{"compound": "Ti2VSi2Ge", "space_group": "Cmmm", "method": "GGA-PBEsol", "bulk modulus [GPa]": 148}
{"compound": "MgCu₂SiS₂Se₂", "space_group": "C2", "method": "PET-OMAD-S (machine-learned potential)", "bulk modulus [GPa]": 73}
{"compound": "SrAl₂P₂", "space_group": "P6₃/mmc", "method": "PET-OMAD-S (machine-learned potential)", "bulk modulus [GPa]": 65}
{"compound": "ZrV5Sn2", "space_group": "P-4m2", "method": "PET-OMat-S (machine-learned potential)", "bulk modulus [GPa]": 123}
{"compound": "V₂Ir₃Al", "space_group": "P4/mmm", "method": "GGA-PBEsol", "bulk modulus [GPa]": 279}
{"compound": "MgLaCu₂P₂", "space_group": "P-3m1", "method": "HSE", "bulk modulus [GPa]": 89}
{"compound": "MgY₂S₃", "space_group": "P-3m1", "method": "SevenNet-l3i5 (machine-learned potential)", "bulk modulus [GPa]": 76}
{"compound": "TiMo₂SiC₄", "space_group": "P3m1", "method": "GGA-PBEsol", "bulk modulus [GPa]": 191}
{"compound": "V₃IrPt₂", "space_group": "C2/m", "method": "GGA-PBEsol", "bulk modulus [GPa]": 282}
{"compound": "Sc₄Se₃SCl₄", "space_group": "Fmm2", "method": "PET-OMat-S+D3(BJ) (machine-learned potential)", "bulk modulus [GPa]": 31}
{"compound": "ullmannite-type IrSbS", "method": "PET-OMAD-S (machine-learned potential)", "bulk modulus [GPa]": 149}
{"compound": "TaAu₂Cu", "space_group": "P4/mmm", "method": "PET-OMat-S (machine-learned potential)", "bulk modulus [GPa]": 154}